First-principles data

Calculations on Ba4ZrTaRu2O12 (space group R-3m) (+0.5% biaxial strain in the (0001) plane) with MACE-MPA-0 (machine-learned potential) yield an E_strained − E_unstrained of 0.459 meV atom⁻¹ and an average in-plane normal stress (+ tensile, − compressive) of 0.990 GPa.